Simulation summary

Calculations on the (110) face of Pd5Au4Bi (space group P4/mmm, no. 123) (4.7 Å thick) with PBEsol yield a work function of 5.1 eV.

Calculations on V_{F}⁰ (site 3 of 3) in Ruddlesden-Popper K3Cu2F7 (24-atom simulation cell, with respect to the elemental phases) with SevenNet-0 (machine-learned potential) yield a formation energy of 2.9 eV.